DFT results

Hf5Al (P-62m, no. 189) by DFT (PBEsol) → energy of formation -0.12 eV/atom
Fe3Pt4Ni4 (Immm) by optPBE-vdW (remark: doubtful: it includes the strain energy of another functional's geometry) → energy of formation -0.15 eV/atom
FePt4Pd4 (I4/mmm, no. 139) by MACE-MPA-0 (machine-learned potential) → energy of formation -0.11 eV/atom
Ti2WAl (P4/mmm, no. 123) by DFT (r2SCAN) → energy of formation -0.30 eV/atom
Rb6Na2Au4BiSb3 (Cm, no. 8) by DFT (PBEsol) → energy of formation -0.41 eV/atom
ScSbSe2S (Pm) by r²SCAN+rVV10 → energy of formation -1.17 eV/atom
BaCa3Sb2O (I4mm, no. 107) by rSCAN → energy of formation -1.86 eV/atom
Ge5Si (P31m, no. 157) by hybrid DFT (HSE06) → energy of formation 0.02 eV/atom
YSc2Al6 (P6/mmm) by DFT (r2SCAN) → energy of formation -0.51 eV/atom
Zr3Nb2MoN6 (P-6m2, no. 187) by SOGGA (remark: doubtful: it includes the strain energy of another functional's geometry) → energy of formation -1.44 eV/atom
PdAu2Sn4 (C2/m, no. 12) by vdW-DF3-opt1 (remark: doubtful: it includes the strain energy of another functional's geometry) → energy of formation -0.28 eV/atom
Sr3Sc2O5Te (P4/mmm, no. 123) by MACE-MPA-0 (machine-learned potential) → energy of formation -3.03 eV/atom
Pd6Sb2P (P-62m, no. 189) by hybrid DFT (HSE06) (remark: doubtful: it includes the strain energy of another functional's geometry) → energy of formation -0.60 eV/atom
Hf7TiSn4 (C2/m) by PET-OMAD-S (machine-learned potential) → energy of formation -0.35 eV/atom
FeCoPdNi (P4mm, no. 99) by PET-OMat-S (machine-learned potential) → energy of formation 0.02 eV/atom
Ta3Nb5 (Im-3m) by r²SCAN+SOC → energy of formation 0.00 eV/atom